According to DFT-PBEsol, Ni₂PtRuGe₄ (Pm) ((001) in-plane biaxial strain of +1.2%) has a largest Ni–ligand distance in the first coordination shell of 2.958 Å and a (001) out-of-plane strain of -1.430 %. At the DFT-PBE level, NiCo₂Fe₃ (Cmmm) ((001) in-plane biaxial strain of +1%) shows a largest Ni–ligand distance in the first coordination shell of 2.969 Å and a (001) out-of-plane strain of -1.738 %. At the PBE+D3(BJ) level, NiSbTe₄ (P2/m) (uniaxial [100] strain of +1.6%) shows a largest Ni–ligand distance in the first coordination shell of 2.654 Å. According to DFT-PBE, dinickel germanide (Ni₂Ge) (Pnma) ((100) in-plane biaxial strain of -1%) has a largest Ni–ligand distance in the first coordination shell of 2.894 Å and a (100) out-of-plane strain of 1.688 %. At the DFT-PBEsol level, Ni₅PtFe₂ (Pmm2) (uniaxial [001] strain of +2%) shows a largest Ni–ligand distance in the first coordination shell of 2.594 Å and a mean transverse strain ε_trans of -0.705 %. According to DFT-PBEsol, Ni₂GeSi (Pmc2₁) ((001) in-plane biaxial strain of +1.2%) has a largest Ni–ligand distance in the first coordination shell of 2.772 Å and a (001) out-of-plane strain of -1.031 %. At the DFT-PBEsol level, Ni₈SiGe₇ (Pm) ((001) in-plane biaxial strain of +0.8%) shows a largest Ni–ligand distance in the first coordination shell of 2.871 Å and a (001) out-of-plane strain of -0.860 %. At the DFT (r2SCAN) level, Ni₂Ti₂GeSi (P2₁/m) ((010) in-plane biaxial strain of -1%) shows a largest Ni–ligand distance in the first coordination shell of 2.949 Å and a (010) out-of-plane strain of 0.928 %. At the DFT-PBEsol level, ZnNiMg (Imma) (at a pressure of 3 GPa) shows a largest Ni–ligand distance in the first coordination shell of 2.881 Å and a relative volume variation of -2.578 %. At the DFT-PBE level, ZnCdNiFe (Pmm2) ((001) in-plane biaxial strain of +2.4%) shows a largest Ni–ligand distance in the first coordination shell of 2.882 Å and a (001) out-of-plane strain of -2.618 %. According to DFT-PBEsol, RuNiAl2 (Cmmm) has a largest Ni–ligand distance in the first coordination shell of 3.025 Å. At the DFT (LDA) level, nickel chromate (NiCrO₄) (Cmcm) ((001) in-plane biaxial strain of -0.8%) shows a largest Ni–ligand distance in the first coordination shell of 1.963 Å and a (001) out-of-plane strain of 0.746 %. At the DFT-PBEsol level, NiCoFe₂ (P2/m) (uniaxial [010] strain of -2%) shows a largest Ni–ligand distance in the first coordination shell of 2.439 Å and a mean transverse strain ε_trans of 1.065 %. At the DFT-PBEsol level, PdNi3Ge4 (Pm) (-0.8% biaxial strain in the (010) plane) shows a largest Ni–ligand distance in the first coordination shell of 2.837 Å and a (010) out-of-plane strain of 1.140 %. At the DFT-PBEsol level, CoNiCu2 (Imm2) shows a largest Ni–ligand distance in the first coordination shell of 2.516 Å. According to DFT-PBE, Ni₃CoHf₂Si₄ (C222) ((100) in-plane biaxial strain of -2.25%) has a largest Ni–ligand distance in the first coordination shell of 2.249 Å and a (100) out-of-plane strain of 2.244 %.